First-principles data

r2SCAN meta-GGA predicts that rhombohedral intermetallic Sc4IrCu2Ga (R-3m) has a real part of the dielectric function at 633 nm of 0.46 and an ε″(633 nm) of 13.
r2SCAN meta-GGA predicts that Hf6FeSn2 (P-62m) has a first-neighbor distance r(Hf–Fe) of 2.57 Å and a first-neighbor distance r(Hf–Sn) of 2.99 Å.
r2SCAN shifted to the HSE06 gap predicts that triclinic As4OsSi4 (P1) has a calculated absorption onset energy minus bandgap of 0.40 eV, an E_onset (direct absorption, α = 10/μm) of 2.73 eV, a direct absorption coefficient at 589 nm of 0.00 per μm and a η_max of an ideal 0.5 μm thick solar cell (direct transitions only) of 12.1 %.
r2SCAN meta-GGA gives Eu2Mo3O12 (C2/c) a bulk modulus B of 65 GPa.
r2SCAN with spin–orbit coupling gives CuAsO2 (P-1) a spin-orbit-induced spin splitting in the valence band of 0.00 meV, a VB spin-splitting coefficient α of 0.00 eV Å, a spin-orbit-induced spin splitting in the conduction band of 0.00 meV and a conduction band spin splitting parameter αc of 0.00 eV Å.
r2SCAN meta-GGA gives LuInF6 (Fm-3m) a Vzz(Lu) of 0.00 ×10²¹ V/m², a Vzz(In) of 0.00 ×10²¹ V/m², a Vzz(F) of 9.43 ×10²¹ V/m² and a F quadrupolar asymmetry parameter ηQ of 0.00.
r2SCAN+U+rVV10 gives orthorhombic VF4 (vanadium tetrafluoride) (Pnnm) an electron DOS mass mde of 16 m0, an electron effective density of states (Nc) at 300 K of 1.6e+21 cm⁻³, a separation between the lowest conduction band and the next one of the same spin of 0.00 eV, an effective mass of a hole (m*h) of 23 m0, a hole DOS mass mdh of 21 m0 and a Nv at 300 K of 2.4e+21 cm⁻³.
r2SCAN meta-GGA gives rhombohedral intermetallic MgPt4ZnAl2 (R-3m) a first-neighbor distance r(Pt–Zn) of 2.62 Å, a first-neighbor distance r(Pt–Al) of 2.64 Å and a first-neighbor distance r(Mg–Pt) of 2.68 Å.